{"compound": "trigonal Cs2H17", "space_group": "P3, No. 143", "method": "DD-r2SCANH with spin-orbit coupling", "calculated band gap [eV]": 5.80}
{"compound": "Ti2PbC MAX phase", "method": "r2SCAN+rVV10", "net magnetic moment [μB per atom]": 0.00}